Simulation summary

Formula; Symmetry; Case; Method; Remark; Substitution energy [eV]
AsSe2; C2/m, monoclinic; bismuth-on-selenium substitution (next to 1 Se), 1 in 24; r2SCAN-L; doubtful: it includes the strain energy of another functional's geometry; 0.4
La5Pd2Al; Fmmm; In substituting for Al, 1 in 4; GGA-PBEsol; -; -0.5